[r2SCAN+rVV10] clean (110) surface of GaP, neutral Si atom on Ga's site, 1.25 nm² cell (remark: this method missed its lab check): segregation energy from the sixth atomic layer to the top atomic layer, negative if favourable = -0.80 eV, ΔE_seg from layer 6 to layer 2, negative when the atom prefers layer 2 = -0.54 eV, segregation energy from the 6th to the 3rd atomic layer, negative if favorable = -0.36 eV, E(layer 4) − E(layer 6) = -0.24 eV
[r2SCAN+rVV10] H-terminated Ge(110), neutral Te atom on Ge's site, 1.36 nm² cell (remark: this method missed its lab check): segregation energy from the sixth atomic layer to the top atomic layer, negative if favourable = -1.30 eV, segregation energy from the 6th to the 3rd atomic layer, negative if favorable = -0.01 eV, E(layer 4) − E(layer 6) = -0.02 eV, segregation energy from the sixth layer to the top layer, with the top-layer site's H leaving as ½ H2 (negative if favorable) = -1.75 eV
[r2SCAN+rVV10] clean (110) surface of AlSb, neutral In atom on Al's site, 1.61 nm² cell (remark: this method missed its lab check): segregation energy from the sixth atomic layer to the top atomic layer, negative if favourable = -0.30 eV, ΔE_seg from layer 6 to layer 2, negative when the atom prefers layer 2 = -0.05 eV, segregation energy from the 6th to the 3rd atomic layer, negative if favorable = -0.02 eV, E(layer 4) − E(layer 6) = 0.00 eV
[RPBE//r2SCAN+rVV10] clean (110) surface of InAs, neutral Si atom on In's site, 1.57 nm² cell (remark: r2SCAN+rVV10 missed its lab check; may include the trapping of the dopant's carrier): segregation energy from the sixth atomic layer to the top atomic layer, negative if favourable = -0.22 eV, ΔE_seg from layer 6 to layer 2, negative when the atom prefers layer 2 = -0.17 eV, segregation energy from the 6th to the 3rd atomic layer, negative if favorable = -0.11 eV, E(layer 4) − E(layer 6) = -0.02 eV